DFT results

crystal	symmetry	case	method	ΔE<sub>f</sub> [eV]
TaNbW6	P4/mmm	neutral Ta-on-Nb antisite, 32-atom cell, from the pure elements	PBEsol	-0.09